DFT results

* Ga4As3Sb (space group Amm2): PBEsol (remark: doubtful) modulus of rigidity (Hill average) 37.75 GPa, E_Hill 94.58 GPa, Poisson's ratio (Hill) 0.253, theoretical Vickers hardness (Hv, empirical model) 5.700 GPa, aggregate compressional wave velocity VP 4.606 km/s, S-wave velocity of the polycrystalline material 2.650 km/s
* Ge₃Si₃N₈ (space group No. 174), -2.25% (0001) biaxial strain, out-of-plane dimension fixed: AM05 (remark: doubtful) harmonic average of the effective mass of holes over crystal directions 1.691 m0